DFT results

Task: estimate the DFT (r2SCAN) result for the monoclinic YWO4 (0 1 0) surface in C2/c, #15 (5.5-Å-thick slab) (remark: doubtful: the cell's symmetry or starting geometry may have kept it from a lower structure).
Answer: density of states within about 0.2 eV of the Fermi energy 0.537 states/eV per atom

Task: estimate the PET-OMAD-S (machine-learned potential) result for the neutral point defect Vac_N in hexagonal Ti4InBiN2 in P-6m2, #187 (supercell size: 32 atoms, reference: pure elements).
Answer: ΔE_f 4.5 eV

Q: What does DFT-PBEsol give for the tetragonal YNbSn (1 0 0) surface in P4/nmm, #129 (4.2-Å-thick slab)?
A: The surface energy is 1.6 J/m^2.

Task: estimate the DFT (r2SCAN) result for tetragonal Co2Al3 in I4/mmm, #139 (remark: without LO-TO splitting).
Answer: highest optical phonon frequency at Γ 424 1/cm

Task: estimate the DFT-PBEsol result for tetragonal TiRuRhZn in P4mm, #99.
Answer: wavenumber of the lowest-lying optical phonon at the Brillouin zone centre (negative if imaginary) 142.5 1/cm

Task: estimate the hybrid DFT (HSE06) result for monoclinic K4NiPdTe4 in C2/m, #12.
Answer: computed E_g 0.9 eV

Q: What does PET-OMat-S (machine-learned potential) give for hexagonal ZnWN2 in P6_3/mmc, #194?
A: The C44 is 18.35 GPa, the Poisson's ratio ν_H in the Hill approximation is 0.383, the speed of sound (longitudinal, polycrystalline) is 5.720 km s⁻¹, the transverse wave speed c_T in a polycrystalline solid is 2.489 km s⁻¹ and the θ_D from elastic constants is 386.8 K.

Q: What does hybrid DFT (HSE06) give for the point defect S_P (next to 4 In) in tetragonal In2Al3P5 in I-4m2, #119 (1 of 25 replaced) (remark: doubtful: it includes the strain energy of another functional's geometry)?
A: The ΔE_sub is 0.6 eV.

Task: estimate the PET-OMat-S (machine-learned potential) result for the point defect Ge_Al (site 2 of 7) in rhombohedral Al7P3As4 in R3m, #160 (1 of 21 replaced).
Answer: ΔE_sub 1.6 eV

Q: What does DFT (r2SCAN) give for the point defect Au_Al in B1 aluminium nitride (1 of 16 replaced)?
A: The a-axis length is 4.089 angstrom, the average distance from the dopant site to its 6 nearest neighbors is 2.171 angstrom and the change in cell volume per atom is 3.866 %.

Task: estimate the hybrid DFT (HSE06) result for a (10-10)-oriented slab of Rh2In2Sn (≈8-Å-thick layer, indices in the ordered crystal's lattice basis).
Answer: density of states within about 0.2 eV of the Fermi energy 0.396 states/eV per atom

Task: estimate the HSE12s result for orthorhombic Y2LuSc3Pd6 in Immm, #71.
Answer: density of states within about 0.4 eV of the Fermi energy 0.523 states/eV per atom and ΔE_mix vs. Fm-3m YScPd2 and Fm-3m LuScPd2 0.462 meV atom⁻¹

Task: estimate the DFT-PBEsol result for a (001)-oriented slab of LiInF3 (~13 Å thick, indexed on the ordered crystal's axes, outermost In replaced by Ga).
Answer: avg. NN distance r_NN 1.901 angstrom, thickness excluding van der Waals radii 11.57 angstrom and substituent–host NN distance in the slab 1.803 angstrom

Task: estimate the SevenNet-l3i5+D3(BJ) (machine-learned potential) result for the neutral point defect H_i in orthorhombic BiSF in Pnma, #62 (supercell size: 24 atoms, reference: pure elements).
Answer: ΔE_f 0.3 eV

Q: What does DFT (r2SCAN) give for Cd substituting for Ag in BaAgTeF in P4/nmm (12.5% Cd)?
A: The a-axis length is 4.558 angstrom, the unit cell dimension c is 9.812 angstrom, the average distance from the dopant site to its 8 nearest neighbors is 3.132 angstrom and the change in cell volume per atom is 1.596 %.

Task: estimate the DFT (r2SCAN) result for the rhombohedral Ba2AuN (11-20) surface in R-3m, #166 (14.0-Å-thick slab).
Answer: ionization potential (IP) 2.6 eV

Q: What does DFT-PBEsol give for tetragonal ZrNiSi in P4/nmm, #129?
A: The bulk elastic modulus is 169 GPa.

Task: estimate the optB88-vdW result for the (10-10) surface of Y3MnAl3Ge2 in P-62m (17.9 Å film) (remark: not the ground state).
Answer: density of states within about 0.2 eV of the Fermi energy 0.610 states/eV per atom, electron spin polarization in an energy window around E_F -50.77 % and largest single-site spin moment (m_max) 2.455 Bohr magnetons

Q: What does DFT-PBEsol give for Nb substituting for Fe in L12 Ni3Fe in Pm-3m (1 in 8)?
A: The ΔE_sub is -0.5 eV.

Q: What does PBEsol+D3(BJ) give for trigonal ZnHg7Se4Te4 in P3m1, #156 (remark: doubtful: it includes the strain energy of another functional's geometry)?
A: The E_f is -0.1 eV/atom.

Task: estimate the DFT (r2SCAN) result for the point defect Zn_Sn (site 1 of 2) in tetragonal TiPt12Sn3 in P4/mmm, #123 (1 of 6 replaced).
Answer: a-axis length 3.981 angstrom, unit cell dimension c 15.95 angstrom, average distance from the dopant site to its 12 nearest neighbors 2.796 angstrom and change in cell volume per atom -1.238 %

Q: What does hybrid DFT (HSE06) give for the neutral point defect Vac_Y in tetragonal YAlGe in I4/mmm, #139 (supercell size: 30 atoms, reference: pure elements) (remark: doubtful: it includes the strain energy of another functional's geometry)?
A: The ΔE_f is 3.0 eV.

Task: estimate the r2SCAN+SOC result for rhombohedral Zr2V3Ir in R-3m, #166 (remark: doubtful: the average over energy may be far from the value at the Fermi level itself, and can even change the other way).
Answer: density of states within about 0.4 eV of the Fermi energy 0.775 states/eV per atom

Task: estimate the r2SCAN+SOC result for the tetragonal Zr2WGe2 (1 0 0) surface in P4/mbm, #127 (6.8-Å-thick slab).
Answer: density of states within about 0.2 eV of the Fermi energy 0.834 states/eV per atom